First-principles data

Task: estimate the rev-vdW-DF2 result for ordered VS0.5Se1.5 (Pmn21) ((001) biaxial strain, ε = +1.5%).
Answer: volume 19.6 Å3/atom

Q: What does GGA-PBEsol give for Ba2Li2HfS5 (barium lithium hafnium sulfide) (C2/m)?
A: The ΔEf is -1.80 eV/atom.